{"formula": "near-interfacial H_i defect in a heterostructure of HfO2/SiO2 on Si0.5Ge0.5(001) epitaxially strained to Si", "case": "1.3 Å into the amorphous SiO2 from interface 1, the upper (001) face of Si0.5Ge0.5 against SiO2, bonded to 1 Si at charge +1, bonded to 1 Si at charge -1", "xc": "HSE06", "remark": "one site in one model; a metastable level; its rebonding leaves an atom further out short of a bond; not converged with the cell's size; this method missed its lab check", "defect transition level (+1/0) above E_V of Si0.5Ge0.5 [eV]": 0.09, "(+1/0) charge transition level below the CBM of Si0.5Ge0.5 [eV]": 0.65, "thermodynamic charge-state transition energy (+1/0) measured from the valence band top of amorphous SiO2 [eV]": 4.48, "E_CBM(a-SiO2) − ε(+1/0) [eV]": 2.99, "thermodynamic charge-state transition energy (+1/0) measured from the valence band top of amorphous HfO2 [eV]": 3.80, "E_CBM(a-HfO2) − ε(+1/0) [eV]": 1.76}
{"formula": "a Ge dangling bond (backed by two Si and one Ge) with N in place of the Ge near the interface of SiO2 on relaxed Si0.5Ge0.5(001)", "case": "1.4 Å into the Si0.5Ge0.5 from interface 1", "xc": "TASK", "remark": "one site in one model; one charge is only metastable; includes a wider rearrangement of the stack; the same calculation in HSE06 missed its lab check", "defect transition level (+2/+1) above E_V of Si0.5Ge0.5 [eV]": -0.63, "defect transition level (+2/0) above E_V of Si0.5Ge0.5 [eV]": -1.11, "defect transition level (+1/0) above E_V of Si0.5Ge0.5 [eV]": -1.59}